Computed values

With mBEEF, we obtain for hexagonal Ti₆RuTe₂ (P6̄2m) a density of states within about 0.2 eV of the Fermi level of 0.917 states/eV per atom. Calculations on GeSi3C6 (Cm) (at 15 GPa) with DFT-HSE06 yield a density of states within about 0.2 eV of the Fermi level of 0.105 states/eV per atom. With optB86b-vdW, we obtain for hexagonal close-packed platinum (remark: doubtful) a density of states within about 0.2 eV of the Fermi level of 1.842 states/eV per atom. With LDA (VWN), we obtain for cubic Sr₂RuAlO₆ (Fm3̄m) (under biaxial strain of +1.5% in the (001) plane) (remark: not the ground state) a density of states within about 0.2 eV of the Fermi level of 0.479 states/eV per atom, a spin polarisation near the Fermi level of -1.73 % and a largest spin moment on one atom of 0.990 μB. Calculations on rhombohedral WVC₂ (R3̄m) with r2SCAN+SOC yield a density of states within about 0.2 eV of the Fermi level of 0.520 states/eV per atom and a mean Fermi velocity of 5.721 10⁵ m/s. With rev-vdW-DF2, we obtain for orthorhombic Sc₃InO (Pmmm) a density of states within about 0.2 eV of the Fermi level of 0.596 states/eV per atom. With DFT-HSE06, we obtain for cubic TiRh₇ (Fm3̄m) ((001) plane strained biaxially by +3%, remaining dimensions unchanged) a density of states within about 0.2 eV of the Fermi level of 0.872 states/eV per atom, an energy relative to the unstrained cell of 44.04 meV/atom and a mean in-plane stress, positive in tension of 15.91 GPa. With SCAN, we obtain for tetragonal MgNi₂Ga (P4/mmm) (fixed MgPd₂Ga cell) a density of states within about 0.2 eV of the Fermi level of 0.447 states/eV per atom, a mean Fermi velocity of 5.649 10⁵ m/s, a spin polarisation near the Fermi level of 9.06 % and a largest spin moment on one atom of 0.228 μB. Calculations on rhombohedral AgCu₅ (R32) (fixed RhCu₅ cell) with DFT (LDA) yield a density of states within about 0.2 eV of the Fermi level of 0.320 states/eV per atom. Calculations on trigonal CaLaPd₂Sb₂ (P3̄m1) with DFT-HSE06 yield a density of states within about 0.2 eV of the Fermi level of 0.286 states/eV per atom, a shear modulus (Hill average) of 29.48 GPa, a Young's modulus (Hill average) of 77.48 GPa, an elastic constant C11 of 146.0 GPa, an elastic constant C12 of 94.41 GPa and an elastic constant C13 of 35.45 GPa. Calculations on CeAu2Mg (Fm-3m) with WC (remark: doubtful: the average over energy may be far from the value at the Fermi level itself, and can even change the other way) yield a density of states within about 0.2 eV of the Fermi level of 1.937 states/eV per atom. Calculations on rhombohedral BaIr₂Ni (R3̄m) with DFT-HSE06 yield a density of states within about 0.2 eV of the Fermi level of 0.433 states/eV per atom and a mean Fermi velocity of 1.900 10⁵ m/s. Calculations on tetragonal CuGaAl (P4/nmm) with mBEEF yield a density of states within about 0.2 eV of the Fermi level of 0.273 states/eV per atom and an energy relative to the F-43m structure of 18.79 meV/atom. With WC, we obtain for CaPdAgGa (R3m) (on the lattice of CaPdCuGa) a density of states within about 0.2 eV of the Fermi level of 0.476 states/eV per atom and a mean Fermi velocity of 7.131 10⁵ m/s. With DFT-HSE06, we obtain for trigonal Hf₂NbC₃ (P3̄m1) (ε_[0001] = +0.8%, uniaxial) a density of states within about 0.2 eV of the Fermi level of 0.202 states/eV per atom, an energy relative to the unstrained cell of 1.171 meV/atom and a uniaxial stress, positive in tension of 3.925 GPa. With DFT (LDA), we obtain for monoclinic Ba₂AuIn₃ (Cm) a density of states within about 0.2 eV of the Fermi level of 0.677 states/eV per atom.